Calculated properties

When CdTe (under uniaxial strain of +2.4% in the [110] direction) is calculated with bond-order (force field), the strain energy per atom is 2.592 meV/atom and the tension-positive uniaxial stress is 1.007 GPa.